Q: What does LDA give for BaAg2SnS4 (space group I222) (-1.2% uniaxial strain along [010])?
A: The calculated lowest direct bandgap is 1.021 eV.

Task: estimate the rSCAN result for ZnSiN2 (space group I-42d) (+2.4% biaxial strain in the (001) plane).
Answer: calculated lowest direct bandgap 3.771 eV

Task: estimate the MN12-SX result for cesium rubidium silver antimonide (CsRbAgSb) (space group Ama2) ((001)-plane biaxial strain: +3%, cell clamped out of plane).
Answer: calculated lowest direct bandgap 1.163 eV

Task: estimate the HSE06 result for Zn<sub>2</sub>SiGePAs<sub>3</sub> (space group P1).
Answer: calculated lowest direct bandgap 1.819 eV